ordered GdCoSi$_{2.5}$Ge$_{0.5}$ (space group #38) by DFT-PBEsol => ⟨d$_{NN}$⟩ for Ge 2.253 Å